Calculated properties

Boltzmann transport with scattering in proportion to the density of states (r2SCAN's bands fitted to HSE06's, with spin-orbit coupling) run on GaSi2As (space group R3m, no. 160) finished: n-type Seebeck coefficient S (n = 10²⁰ cm⁻³, T = 300 K, scattering rate ∝ DOS) = -150 μV K⁻¹, Seebeck coefficient α at 300 K for 10²⁰ cm⁻³ hole doping with relaxation time τ ∝ 1/DOS = 32 μV K⁻¹
Boltzmann transport with scattering in proportion to the density of states (r2SCAN's bands fitted to HSE06's, with spin-orbit coupling) run on SnRa3O (space group Pm-3m, no. 221), temperature: 300, bands: hse06, doping: 20 finished: n-type Seebeck coefficient S (n = 10²⁰ cm⁻³, T = 300 K, scattering rate ∝ DOS) = -22 μV K⁻¹, Seebeck coefficient α at 300 K for 10²⁰ cm⁻³ hole doping with relaxation time τ ∝ 1/DOS = 12 μV K⁻¹
Boltzmann transport with scattering in proportion to the density of states (r2SCAN's bands fitted to HSE06's, with spin-orbit coupling) run on NiHf2S4 (space group Cm) finished: n-type Seebeck coefficient S (n = 10²⁰ cm⁻³, T = 300 K, scattering rate ∝ DOS) = -162 μV K⁻¹, Seebeck coefficient α at 300 K for 10²⁰ cm⁻³ hole doping with relaxation time τ ∝ 1/DOS = 65 μV K⁻¹
Boltzmann transport with scattering in proportion to the density of states (r2SCAN's bands fitted to HSE06's, with spin-orbit coupling) run on CdSnTe2 (space group I-42d), temperature: 300, bands: hse06, doping: 20 finished: n-type Seebeck coefficient S (n = 10²⁰ cm⁻³, T = 300 K, scattering rate ∝ DOS) = -42 μV K⁻¹, Seebeck coefficient α at 300 K for 10²⁰ cm⁻³ hole doping with relaxation time τ ∝ 1/DOS = 76 μV K⁻¹
Boltzmann transport with scattering in proportion to the density of states (r2SCAN's bands fitted to HSE06's, without spin-orbit coupling) run on Sc3ZnMgSbS8 (space group R3m, no. 160), temperature: 300, bands: hse06, doping: 20 finished: n-type Seebeck coefficient S (n = 10²⁰ cm⁻³, T = 300 K, scattering rate ∝ DOS) = -29 μV K⁻¹, Seebeck coefficient α at 300 K for 10²⁰ cm⁻³ hole doping with relaxation time τ ∝ 1/DOS = 219 μV K⁻¹
Boltzmann transport with scattering in proportion to the density of states (r2SCAN's bands fitted to HSE06's, with spin-orbit coupling) run on cubic antiperovskite Sr3SiO, temperature: 300, bands: hse06, doping: 20 finished: n-type Seebeck coefficient S (n = 10²⁰ cm⁻³, T = 300 K, scattering rate ∝ DOS) = -8 μV K⁻¹, Seebeck coefficient α at 300 K for 10²⁰ cm⁻³ hole doping with relaxation time τ ∝ 1/DOS = 16 μV K⁻¹
Boltzmann transport with scattering in proportion to the density of states (r2SCAN's bands fitted to HSE06's, with spin-orbit coupling) run on MoTiS4 (space group P-3m1, no. 164), temperature: 300, bands: hse06, doping: 20 finished: n-type Seebeck coefficient S (n = 10²⁰ cm⁻³, T = 300 K, scattering rate ∝ DOS) = -2 μV K⁻¹, Seebeck coefficient α at 300 K for 10²⁰ cm⁻³ hole doping with relaxation time τ ∝ 1/DOS = 25 μV K⁻¹
Boltzmann transport with scattering in proportion to the density of states (r2SCAN's bands fitted to HSE06's, with spin-orbit coupling) run on Ag2GeTe3 (space group Cc) finished: n-type Seebeck coefficient S (n = 10²⁰ cm⁻³, T = 300 K, scattering rate ∝ DOS) = 61 μV K⁻¹, Seebeck coefficient α at 300 K for 10²⁰ cm⁻³ hole doping with relaxation time τ ∝ 1/DOS = 46 μV K⁻¹
scattering in proportion to the density of states in r2SCAN with spin-orbit coupling run on CuCsPSe3 (space group P21/c, no. 14), temperature: 300, doping: 20 finished: n-type Seebeck coefficient S (n = 10²⁰ cm⁻³, T = 300 K, scattering rate ∝ DOS) = -78 μV K⁻¹, Seebeck coefficient α at 300 K for 10²⁰ cm⁻³ hole doping with relaxation time τ ∝ 1/DOS = 115 μV K⁻¹
scattering in proportion to the density of states in r2SCAN with spin-orbit coupling run on PtSiS (space group P213, no. 198), temperature: 300, doping: 20 finished: n-type Seebeck coefficient S (n = 10²⁰ cm⁻³, T = 300 K, scattering rate ∝ DOS) = -292 μV K⁻¹, Seebeck coefficient α at 300 K for 10²⁰ cm⁻³ hole doping with relaxation time τ ∝ 1/DOS = 105 μV K⁻¹